DFT results

According to TASK on r2SCAN+rVV10 geometries, γ-InSe:As (R3m) with 2% of Se replaced by As (3.4 × 10^20 cm^-3) (bulk layered crystal, periodic array of neutral dopants, site beside 3 In (in its layer's lower half, along z), at the undoped r2SCAN+rVV10 lattice, site symmetry 3m, no spin-orbit coupling) (remark: the same calculation in HSE06 missed its lab check; another form is close in energy, and other methods may prefer it) has a Moss–Burstein shift from rigid-band doping of the pure host to the same hole concentration of 0.466 eV, a rigid-band optical mass of the undoped host at the same hole density of 0.526 mₑ and an unscreened intraband plasma energy ħω_p of the dopant-free host with the Fermi level rigidly shifted to the same hole density of 0.944 eV.

At the TASK on r2SCAN geometries level, ZnSe:Cl (F-43m, N_Cl = 3.4×10²⁰ cm⁻³, 1.56% of Se sites) (periodic array of neutral dopants, at the undoped r2SCAN lattice, no spin-orbit coupling) (remark: the same calculation in HSE06 missed its lab check) shows a Moss–Burstein shift from rigid-band filling of the pure host to the same electron concentration of 0.845 eV, a rigid-band conductivity effective mass of the pure host at the same free-electron density of 0.321 mₑ and a bare plasma energy for the same number of electrons in the rigid bands of the undoped host of 1.22 eV.

At the r2SCAN meta-GGA level, heavily phosphorus-doped ZnTe (F-43m, 1.1×10²¹ dopant atoms/cm³ on 6.25% of the tellurium sites) (periodic array of neutral dopants, at the undoped r2SCAN+rVV10 lattice, no spin-orbit coupling) (remark: the same calculation in HSE06 missed its lab check) shows a shift of the absorption edge to higher energy of 0.387 eV, a hole optical effective mass of 0.557 mₑ and an ω_p (unscreened) of 1.66 eV.

At the TASK on r2SCAN geometries level, hexagonal GaN (P63mc) with Ti substituting for 2.78% of the Ga atoms (1.2×10²¹ cm⁻³) (periodic array of neutral dopants, at the undoped r2SCAN lattice, site symmetry m, no spin-orbit coupling) (remark: the same calculation in HSE06 missed its lab check; another form is close in energy, and other methods may prefer it; dopant states pin the Fermi level, so the carrier count is an estimate) shows a Moss–Burstein shift from rigid-band filling of the pure host to the same electron concentration of 0.316 eV, a rigid-band conductivity effective mass of the pure host at the same free-electron density of 0.246 mₑ and a bare plasma energy for the same number of electrons in the rigid bands of the undoped host of 0.641 eV.